DFT results

PET-MAD-S 1.6 (machine-learned potential) run on Sc2Te3 (010) (C2/m, no. 12), 12.2 Å thick layer finished: surface energy σ = 0.3 J/m^2
HSE06 run on KNa2CrO4 (I-42m), (100) surface, 8.6 Å film finished: net magnetization = 0.1 Bohr magnetons per atom
r2SCAN+D3(BJ) run on Cu2MoCl6 (R-3, no. 148), nanosheet, 1L finished: E_vac − E_F = 6.0 eV
PBEsol run on LaAu3Ge (010) (Cm, no. 8), 6.5 Å thick layer finished: mean nearest-neighbour distance = 2.621 Å, slab thickness between the outermost nuclei = 4.719 Å, shortest interatomic contact = 2.512 Å
r²SCAN run on BaSrAgSb (F-43m), Ge substituting for Sb, 1 in 8 finished: lattice parameter a = 8.105 Å, average distance from the dopant site to its 8 nearest neighbors = 3.442 Å, per-atom volume change ΔV/V_0 = -1.310 %
WC run on AgIn4 (110) (I4/mmm, no. 139), 7.0 Å thick layer finished: surface energy σ = 0.6 J/m^2
r2SCAN+D3(BJ) run on TaRu3B (Pm-3m, no. 221), Mo replacing Ta, sublattice concentration 1/8 finished: electronic DOS in a window of about ±0.4 eV centered on the Fermi energy = 0.311 states/eV per atom
r2SCAN+rVV10 run on CaCoSb2 (P4/nmm) (remark: doubtful: it includes the strain energy of another functional's geometry) finished: enthalpy of formation = -0.5 eV per atom
mBEEF run on PdCu3 (P63/mmc), neutral Cu vacancy, 24-atom cell (remark: doubtful) finished: electronic DOS in a window of about ±0.4 eV centered on the Fermi energy = 0.344 states/eV per atom
MACE-MPA-0 (machine-learned potential) run on Cd3HgSe2Te2 (Cmm2, no. 35), As replacing Te, sublattice concentration 1/8 finished: substitutional energy = 0.8 eV
PBEsol run on Ta3Mo2Rh (Cmmm, no. 65) finished: minimum optical phonon frequency ω_min at the Γ point (imaginary modes negative) = 102.0 1/cm
r2SCAN+D3(BJ) run on KIrS2 (11-20) (R-3m, no. 166), 3.7 Å thick layer finished: calculated E_gap = 0.0 eV